First-principles data

## cesium beryllium fluoride (CsBeF3) (Pnma, orthorhombic)
HSE06 results
calculated VBM–CBM gap: 8.7 eV

## half-Heusler RuVSb (F-43m, cubic)
HSE06 results
calculated VBM–CBM gap: 1.2 eV

## BaSiH2 (Pnma)
HSE06 results
calculated VBM–CBM gap: 0.5 eV

## Cu2LaB2C (I4/mmm, tetragonal)
r²SCAN results
calculated VBM–CBM gap: 0.0 eV

## lanthanum copper antimonide (La3Cu3Sb4) (I-43d, cubic)
HSE06 results
calculated VBM–CBM gap: 0.5 eV

## MgTiIrGa (F-43m)
HSE06 results
calculated VBM–CBM gap: 1.6 eV

## sodium bismuth oxide (Na3BiO3) (I-43m, cubic)
DD-r2SCANH with spin-orbit coupling results
calculated VBM–CBM gap: 5.2 eV

## Li2BeB2O5 (C2)
HSE06 results
calculated VBM–CBM gap: 8.9 eV

## Rb2KAu3P2 (R-3m)
GW (G₀W₀@r2SCAN) results
calculated VBM–CBM gap: 2.1 eV

## strontium calcium phosphide (SrCa2P2) (P-3m1, trigonal)
r2SCANh results
calculated VBM–CBM gap: 2.5 eV

## Sr3AsCl3 (Pm-3m, cubic)
HSE06 results
calculated VBM–CBM gap: 2.4 eV

## GeTe2O6 (P-3, trigonal)
PBE results
calculated VBM–CBM gap: 2.9 eV

## YSeO3F (P2_1/m, monoclinic)
HSE06 results
calculated VBM–CBM gap: 5.6 eV

## K2SnI6 (Fm-3m)
HSE06 with spin-orbit coupling results
calculated VBM–CBM gap: 0.5 eV

## calcium neodymium manganese silicide (Ca2NdMn6Si6) (I4/mmm, tetragonal)
r²SCAN results
remark: 4f levels left out
calculated VBM–CBM gap: 0.0 eV

## KBi2O3I (R3m)
r2SCAN+rVV10 results
calculated VBM–CBM gap: 3.0 eV